| crystal | symmetry | system | theory | transverse strain perpendicular to the loading direction and to [-12-10] at 1% tensile strain [%] | transverse strain perpendicular to the loading direction and to [-12-10] at 2.5% tensile strain [%] | transverse strain perpendicular to the loading direction and to [-12-10] at 5% tensile strain [%] | transverse strain perpendicular to the loading direction and to [-12-10] at 7.5% tensile strain [%] | transverse strain perpendicular to the loading direction and to [-12-10] at 10% tensile strain [%] | transverse strain perpendicular to the loading direction and to [-12-10] at 12.5% tensile strain [%] |
|---|---|---|---|---|---|---|---|---|---|
| silicon carbide | No. 186 | 6H polytype, in tension along [10-10], other stresses relaxed | r2SCAN meta-GGA | -0.1 | -0.2 | -0.4 | -0.6 | -0.8 | -0.9 |